First-principles data

β-Si3N4(0001) with 6.0 NH2 and 6.0 NH per nm², reaction N-SiH2(NMe2)* + NH3 → N-SiH2(NH2)* + HNMe2 (co-reactant's ligand exchange; following N-H* + SiH2(NMe2)2 → N-SiH2(NMe2)* + HNMe2; the grafted Si is bonded to one NH of the surface), 1.50 nm² cell by RPBE//r2SCAN+rVV10 (remark: not checked against measurements) => E(pre-reaction complex) − E(surface) − E(gas-phase reactant) -0.07 eV, E_rxn (non-interacting reactants to non-interacting products) -0.18 eV, reaction energy ΔE from non-interacting reactants to adsorbed products, desorption not included 0.00 eV, ΔE_des (gaseous product) -0.18 eV
interstitial Cu atom in the vicinity of the a-Al₂O₃/a-InGaZnO₄ interface, 1.2 Å into the amorphous InGaZnO4 from interface 1, bonded to 4 O at charge +3, bonded to 3 O at charge +1 by HISS (remark: one site in one model; shallow levels aren't counted) => stable charge state at the a-InGaZnO₄ VBM 3 e, stable charge state at the CBM of amorphous InGaZnO₄ 1 e
gas-phase reaction (cod)Ir(acac) + SiH₂Cl₂ → (cod)Ir(SiHCl₂) + acacH, Hacac: acetylacetone (enol), acac: acetylacetonate, cod: 1,5-cyclooctadiene by PW6B95-D3(BJ)//ωB97X-D3(BJ) (remark: not checked against measurements) => relative enthalpy ΔH of the singlet TS in step 2 of 2 at 298 K (separated reactants as zero) 38.0 kJ mol⁻¹
bare Mo(110), band of the wag of CH2 bonded to C and three Mo (one mode per cell) at the reacting site after the step ZnEt2 → ZnEt* + Et*, 1.1 nm² cell by GGA-PBEsol (remark: such values missed their lab check in r2SCAN+rVV10; the product may have lower forms) => ω_harm 1132 cm⁻¹
vertically stacked bilayer of PtSSe over PtS₂ (PtSSe ordered Se-Pt-S from below) in AbC AbC stacking, sites lettered from the bottom, anions in capitals, strained to a common lattice by rev-vdW-DF2 (remark: not checked against measurements; sensitive to the choice of valence shells) => interlayer separation measured between the facing planes of atoms 2.676 Å
amorphous indium zinc oxide with an atomic In:Zn ratio of 1:5, O atom (of a hydroxyl; neighbours Zn at 1.93 Å (which has 4 O), Zn at 1.97 Å (4 O); H at 0.982 Å; 0.98 Å from the defect) at interstitial H (charge +1; as a hydroxyl; nearest metals Zn at 2.4 Å, Zn at 2.6 Å, Zn at 2.6 Å, Zn at 2.8 Å and Zn at 2.9 Å) by LAK ΔSCF on r2SCAN geometries (remark: a learned potential made the glass; includes a lasting rearrangement of the glass; without the cell's charged background, about 0.2 eV higher per unit of positive charge) => O 1s core-level binding energy shift relative to the O average in the defect-free film 0.90 eV
near-interfacial Ge_i defect in a heterostructure of HfO₂/SiO₂ on Si₀.₇₅Ge₀.₂₅(001) epitaxially strained to Si, 0.9 Å into the Si0.75Ge0.25 from interface 4, the lower (001) face of Si0.75Ge0.25 against SiO2, bonded to 3 O at charge +2, bonded to 2 Si at charge -1 by HSE (remark: one site in one model; one charge is only metastable; this method missed its lab check) => (+1/0) charge transition level above the VBM of Si₀.₇₅Ge₀.₂₅ -0.19 eV, E_C − E_t (+1/0, Si₀.₇₅Ge₀.₂₅) 1.10 eV, (+1/0) charge transition level above the VBM of amorphous HfO₂ 3.31 eV, E_C − E_t (+1/0, a-HfO₂) 2.24 eV, (+1/0) charge transition level above the VBM of amorphous SiO₂ 3.88 eV, E_C − E_t (+1/0, a-SiO₂) 3.59 eV
the reaction Co(CH2CHCH2)(CO)3* → Co(CH2CHCH)(CO)3* + H* on Si-terminated CoSi2(111) precovered with 6.1 Co per nm², 1.49 nm² cell by harmonic transition-state theory on rev-vdW-DF2 (remark: this method missed its lab check on clean surfaces' barriers; may be too fast, as any rise to the separated fragments isn't counted; further bonds break past the saddle) => common logarithm of the reaction probability per molecule striking the surface from the gas at 300 °C 0.0
HfSiO4 (I41/amd), Si on Hf's site next to a vacancy of Hf, charge 0, spin 1, about C1 symmetry, nucleus: Si with 4 O at 1.60 to 1.70 Å, 4.42 Å from the atom with the most spin by DD-PBE0 on HSE06 geometries (remark: the isotropic part lacks core polarization) => ²⁹Si isotropic hyperfine coupling constant 16.3 MHz, ²⁹Si anisotropic HFCC A_aniso (A∥ = A_iso + 2A_aniso) -0.54 MHz
bilayer of GaSe-type GaInSe2 (Se-In-Ga-Se from the bottom) on SnSe2 in AbC CbbC stacking, sites lettered from the bottom, anions in capitals, strained to a common lattice by LDA (remark: not checked against measurements) => energy relative to AbC AccA stacking 79.08 meV per unit cell, interlayer separation measured between the facing planes of atoms 3.671 Å, change in electrostatic potential from the bottom vacuum to the top vacuum 270.3 mV
Ni(CH₂CHCH₂)₂(ads) → Ni(CH₂CHCH₂)(CH₂CHCH)(ads) + H(ads) on Si-terminated NiSi₂(111), CH₂CHCH₂-precovered at 5.2 nm⁻², 1.15 nm² cell by r2SCAN+rVV10//rev-vdW-DF2 (remark: the same calculation in rev-vdW-DF2 missed its lab check on clean surfaces' barriers; the layer has a lower arrangement that the search missed; the layer rearranges into a higher form than its reference, and a lower one may exist; the search may have missed a lower arrangement of the layer; it binds differently on the clean surface) => ΔE_TS relative to the clean surface (gas-phase reference for both) 2.79 eV
atomic Si (one atom) on free-standing graphene with a single-ring hexavacancy lined by 6 O atoms in place of its rim carbons by r2SCAN+rVV10 (remark: barely checked against measurements; bonds of the sheet break open) => ΔE_trap at the deepest site (relative to a pristine-sheet adatom, negative if trapped) -2.22 eV
H/Si(001)-(2×1) (fully covered apart from the reacting sites), gain peak (mostly the antisymmetric Ge-H stretch of GeH3 bonded to Ge) in the infrared difference spectrum (after less before, reacting groups only, field normal to the surface, 20 cm-1 line width) of the step Ge2H6(g) → Ge2H5* + H* (at the two atoms of one dimer (bare Si and bare Ge)), 2.4 nm² cell by r2SCAN+rVV10 (remark: not checked against measurements; the product may have lower forms) => ΔI_IR gained per cell (equal-height single line) 81 km/mol
alpha-Al₂O₃, Zn_Al, net spin 2 μB at charge +1 and 1 μB at charge 0 by DD-r2SCAN (remark: such barriers missed their lab check, and real ones can be far lower) => E_b (Marcus), hole capture, q = 0 0.00 eV
tetragonal BaTiO₃ (#99), Na_Ba by HSE (remark: the perfect host is probably unstable at 0 K; the host's gap is unsure; not checked against measurements) => charge-state transition level (+1/-1) referenced to the VBM 0.63 eV, charge-state transition level (+1/-1) under the CBM 2.72 eV
Ni(CH₂CHCH₂)₂ on the Al/Ni-terminated (110) surface of NiAl at an initial C₂H₅ coverage of 5.3 nm⁻², 0.94 nm² cell by RPBE//rev-vdW-DF2 (remark: the same calculation in rev-vdW-DF2 missed its lab check on clean surfaces; the layer has a lower arrangement that the search missed) => E_ads (negative if bound) 0.34 eV
freestanding monolayer h-BN with adsorbed HCOOH, coverage 0.74 per nm², intact by RPBE-D3//r2SCAN+rVV10 (remark: not checked against measurements) => adsorption energy E_ads (negative = exothermic) -0.25 eV
hydroxylated bixbyite In2O3(111), with 3.4 bridging OH per nm², surface O atom (bonded to H and 2 In; donating an H bond to O; 0.6 Å below the adsorbate-free surface's top heavy atom) beside reacted SiMe3Cl (split into C3H9Si (on O) and Cl (on In)), coverage 0.56 per nm² by r2SCAN+rVV10 (remark: other products may be lower) => O-H bond distance 1.01 Å, O-In bond distance 2.12 Å, H···acceptor distance of the hydrogen bond donated to O 1.51 Å
pristine (111) facet of Rh, ordered monolayer of the thiol C6H6S (R-SH → RS* + ½ H2, R = phenyl), 4.02 molecules per nm², 2 per cell by optB88-vdW on rev-vdW-DF2 geometries (remark: not checked against measurements; a ring has leant over, and binds through its carbons) => per-molecule reaction energy ΔE_r (from the uncoated surface and gaseous reactant, ΔE_r < 0 favorable) -2.12 eV
wurtzite GaN (P63mc), In on Ga's site next to interstitial H, net spin 1 μB at charge 0 and 0 μB at charge -1, in a metastable form at charge 0 by HISS (remark: one charge is never the lowest (negative U); the pair isn't bound at some charges; such values missed their lab check) => Franck–Condon relaxation energy in charge state 0 after a vertical transition from charge state -1 0.90 eV, electron–phonon coupling strength (Huang–Rhys factor) in charge state 0, from the geometry of charge state -1 21, effective phonon frequency ħΩ for charge state 0 in the 0/-1 configuration coordinate diagram 38 meV, Franck–Condon relaxation energy in charge state -1 after a vertical transition from charge state 0 1.14 eV, electron–phonon coupling strength (Huang–Rhys factor) in charge state -1, from the geometry of charge state 0 24, effective phonon frequency ħΩ for charge state -1 in the 0/-1 configuration coordinate diagram 45 meV
cubic Ga₃AlP₄ (#215), Zr_Ga, an ordered alloy, in the growth that favours it most, with chemical potentials relative to the elements of -2.08 eV for Zr and 0 eV for Ga by r2SCAN with HSE06 band edges (remark: the defect may not keep this charge in a larger cell; not checked against measurements) => ΔE_f(q = -2) with the Fermi energy at the VBM 7.94 eV
m-HfO₂, (Liᵢ–Al_Hf) defect complex, charge +1, spin 1/2, about C1 symmetry, nucleus: Al with 5 O at 1.82 to 1.95 Å and 1 Li at 2.41 Å, part of the defect, 1.9 Å from the atom with the most spin by DD-PBE0 on HSE06 geometries => ²⁷Al nuclear quadrupole coupling constant (NQCC) 4.63 MHz, spin density integrated over the atom's Voronoi cell -0.005 electrons
α-quartz SiO2 (P3221), Ge on Si's site next to S on O's site, in its lowest form at each charge by HSE (remark: the supercell may bias an open shell's anisotropy; not checked against measurements) => P_min (q = +1, E_F at VBM), lowest principal value of the elastic dipole tensor P_ij (P > 0 for expansion) -0.9 eV, intermediate principal component of the defect elastic dipole in charge state +1, Fermi energy at the valence-band maximum, positive for a defect that expands the host 1.3 eV, largest elastic dipole eigenvalue at charge +1, Fermi energy at the valence-band maximum (positive if the lattice expands) 6.9 eV
amorphous 2:1:1 indium-gallium-zinc oxide, O atom (bonded to 3 In and 1 Ga; 2.48 Å from the defect) at an O vacancy holding one H (charge -1; as H on metal; the missing O was bonded to 3 In and 1 Zn; nearest metals Zn at 1.7 Å, In at 1.9 Å, In at 2.0 Å, In at 2.4 Å and Ga at 3.7 Å) by r²SCAN (remark: not checked against measurements; a learned potential made the glass; it may ionize in a larger cell; metals trap two of the electrons, and in HSE06 such forms are almost never as stable as charge +1; without the cell's charged background, about 0.2 eV higher per unit of positive charge; with the core hole its sign may differ) => O 1s binding energy shift in the initial-state approximation, relative to the O mean in the pristine film 0.21 eV, O 1s BE shift (initial state only, same atom, defective minus pristine) -0.14 eV
cubic MgZn₇Se₈ (#216), Pᵢ, an ordered alloy by r2SCAN with HSE06 band edges (remark: a lower state may be missing; the guest may have taken a host atom's site; a charge may not be stable; a further charge may be stable) => highest thermodynamically stable charge state 3 e
step SiH₂Cl₂* → SiH₂Cl* + Cl* on Cl-precovered NiSi(111) (Ni/Si termination, 6.9 Cl nm⁻²), 1.16 nm² cell by rev-vdW-DF2 (remark: this method missed its lab check on clean surfaces' barriers; the clean surface's value is doubtful; it binds differently on the clean surface) => ΔE_TS relative to the clean surface (gas-phase reference for both) 0.96 eV
amorphous gallium zinc oxide with an atomic Ga:Zn ratio of 2:1, Zn atom (with a share of the trapped electrons; neighbours O at 1.92 and 2.06 Å; nearest metal Zn at 2.42 Å; 1.62 Å from the defect) at an O vacancy (charge 0; the missing O was bonded to 2 Ga and 2 Zn; nearest metals Zn at 1.6 Å, Zn at 1.6 Å, Ga at 1.9 Å, Ga at 2.5 Å and Ga at 3.5 Å) by HSE06 on r2SCAN geometries (remark: such values missed their lab check; a learned potential made the glass) => ⁶⁷Zn quadrupolar coupling constant C_Q 42.6 MHz, η_Q 0.57
H₃PO₄ attack on an Y(OH)F(H₂O)-OY(OH)₂(H₂O) cluster representing Y₂O₃ with Y–O bond rupture in aqueous medium, 3 further explicit waters, etchant at 1 mol/L, a path on which the metal first binds the new group by ωB97M-V/SMD//B3LYP-D4 (remark: this method missed its lab check; includes the metal's uptake of water; the metal may hold too few waters; forms with a further bridge, which can be much lower, were left out) => ΔG of the reactant complex vs. separated reactants (25 °C) -142.2 kJ mol⁻¹, ΔG of TS1 for Y-O bond formation at 25 °C with respect to the separate reactants -136.4 kJ mol⁻¹, G_rel of the 1st intermediate (intact bond, new metal-bound group other than H2O, T = 25 °C, referenced to separated reactants) -179.3 kJ mol⁻¹, G(TS2) − ΣG(isolated reactants) for the Y–O bond-forming step at 25 °C -170.7 kJ mol⁻¹
Mn_2 cluster on the clean GaAs(110) surface, lowest form found, unreacted with the surface by r2SCAN+rVV10 (remark: this method missed its lab check; an atom lies within the surface; the heaped form may be barely stable, or a saddle) => −E_form per atom of the adsorbed cluster, relative to isolated adatoms (positive = stable) 0.10 eV, adatom detachment energy (one atom, final state an isolated adatom) 0.19 eV, E_b = (E_slab + n E_atom − E_cluster/slab)/n 2.43 eV
(2×2)-O/Ru(0001) (0.25 ML, hcp hollow), Cl atom (bonded to 3 Ru of the surface; one of 2 alike) of reacted WCl6 (split into Cl4W (on O and Ru) and 2 × Cl (on Ru)), coverage 0.99 per nm² by RPBE ΔSCF on r2SCAN+rVV10 geometries (remark: not checked against measurements; other products may be lower) => Cl 2p3/2 BE shift (after adding the work function of the surface without adsorbates, reference: Cl attached to W in WCl₆ vapor) -2.11 eV
amorphous indium gallium oxide with an atomic In:Ga ratio of 1:1, Ga atom (bonded to 5 O; 3.48 Å from the defect) at an O vacancy with one H 3.0 Å away (charge +1; as H on metal; the missing O was bonded to 2 In and 2 Ga; the metals nearest to the vacant site are In at 2.2 Å, Ga at 2.4 Å, Ga at 2.4 Å, In at 2.8 Å and Ga at 3.4 Å) by r²SCAN (remark: such values missed their lab check; a learned potential made the glass) => NQCC C_Q for Ga-71 28.2 MHz, η_Q 0.30
decomposition of Al(CH₃)₂* to Al(CH₃)* + CH₃* on the (110) face of CoAl terminated by both aluminum and cobalt and carrying 14.3 Al adatoms per square nanometer, 0.91 nm² cell by r2SCAN+rVV10//rev-vdW-DF2 (remark: this method puts whole depositions too far uphill; an adsorbed state may be short-lived; the slab's lower magnetic state isn't used) => reaction energy for separately adsorbed reactants and products -1.12 eV